First-principles data

formula & space group & system & functional & remark & result \\
\hline
HfSiO4 & I41/amd & Ti on Hf's site, charge -2, spin 1, about Cs symmetry, nucleus: Hf with 8 O at 2.06 to 2.36 Å, 3.51 Å from the atom with the most spin & HSE06 & - & net spin within the atom's Voronoi cell 0.004 electrons; Nd↑ − Nd↓ in the atom's PAW sphere 0.004 electrons \\
monoclinic hafnium dioxide & - & substitutional C impurity at the O site paired with a substitutional Zr impurity at the Hf site, charge +1, spin 1/2, on the O site with 3 Hf at a mean 2.08 Å, about C1 symmetry, nucleus: Hf with 7 O at 2.04 to 2.24 Å, 3.14 Å from the atom with the most spin & HSE06 & - & net spin within the atom's Voronoi cell 0.010 electrons; l = 0 projected spin population in the atom's PAW sphere 0.001 electrons; p-orbital spin population in the atom's PAW sphere 0.001 electrons; Nd↑ − Nd↓ in the atom's PAW sphere 0.008 electrons \\
monoclinic zirconium oxide & P2₁/c, #14 & substitutional La impurity at the Zr site paired with a substitutional La impurity at the Zr site, charge -1, spin 1/2, about C1 symmetry, nucleus: La with 7 O at 2.25 to 2.44 Å, part of the defect, 4.38 Å from the atom with the most spin & PBEsol on HSE06 geometries & this charge is never the stable one & net spin within the atom's Voronoi cell 0.004 electrons \\
indium(III) phosphide & - & substitutional O impurity at the P site paired with a substitutional Si impurity at the In site, charge +1, spin 1/2, about Cs symmetry, nucleus: In with 4 P at 2.55 to 2.59 Å, 4.19 Å from the atom with the most spin, mean of 2 alike & PBEsol on HSE06 geometries & this charge is never the stable one & net spin within the atom's Voronoi cell 0.008 electrons \\
wurtzite GaN & P63mc & B on Ga's site next to Sc on Ga's site, charge +1, spin 1/2, about Cs symmetry, nucleus: Sc with 4 N at 2.05 to 2.16 Å, part of the defect, 3.17 Å from the atom with the most spin & r2SCAN on HSE06 geometries & - & net spin within the atom's Voronoi cell -0.001 electrons \\
gallium(III) arsenide & - & substitutional C impurity at the As site paired with an As-site vacancy, charge +1, spin 1/2, about Cs symmetry, nucleus: Ga with 3 As at 2.41 Å, 4.27 Å from the atom with the most spin, mean of 2 alike & PBEsol on HSE06 geometries & this charge is never the stable one & net spin within the atom's Voronoi cell 0.128 electrons \\
3C-SiC & F-43m & Cu on Si's site, 3C polytype, charge 0, spin 3/2, about Td symmetry, nucleus: Si with 4 C at 1.89 Å, 5.34 Å from the atom with the most spin, mean of 12 alike & PBEsol on HSE06 geometries & - & net spin within the atom's Voronoi cell 0.000 electrons \\
hexagonal lanthanum(III) oxide & - & substitutional Fe impurity at the La site, charge +3, spin 2, about C1 symmetry, nucleus: La with 7 O at 2.31 to 2.71 Å, 6.01 Å from the atom with the most spin & DD-PBE0 on HSE06 geometries & this charge is never the stable one; a lower, rearranged state exists & net spin within the atom's Voronoi cell 0.016 electrons \\